First-principles data

r²SCAN predicts that the Ca-Ag-Zn compound Ca2AgZn in P21/m, no. 11 has an unscreened Drude plasma energy of 4.70 eV, an unscreened plasma energy (minimum over polarisation directions) of 3.82 eV, a first (lowest) plasmon energy of 4.02 eV, a photon-energy span of the clear window above the plasmon of 0.00 eV, a −ε′/ε″ (633 nm) of 1.2 and a solar absorptance at zero transmittance of 25 %.

r²SCAN gives the La-Y-Ni-Sn compound LaYNi4Sn2 in P-6m2, no. 187 a bare plasma frequency ωpl of 4.65 eV, an rms band velocity at the Fermi level of 4.77 ×10⁵ m/s, a ρλ of 11.9 ×10⁻¹⁶ Ω m², a minimum unscreened plasma frequency of 3.79 eV, an ωp,max of 5.02 eV and a ρλ product along the best axis of 10.3 ×10⁻¹⁶ Ω m².

r2SCAN+rVV10 predicts that C10H8ClN3O2 in P-1 has a calculated Eg of 1.93 eV.

r2SCAN+rVV10 shifted to the HSE06 gap predicts that C6H16GeI2P2 in P-1, no. 2 has a principal refractive index at 589 nm (24° from a) of 1.91, an index of refraction at 589 nm along a principal axis tilted 33° from b of 1.94 and a n(589 nm) at 13° from c of 2.24.